Computed values

| Crystal | Space group | Case | Functional | avg. NN distance rNN [Å] | Vertical distance between the film's topmost and bottommost nuclei [Å] | Shortest interatomic distance d_min [Å] |
|---|---|---|---|---|---|---|
| VRuO₄(010) slab | P2₁/c | film thickness 9.5 Å | LDA | 1.847 | 8.566 | 1.701 |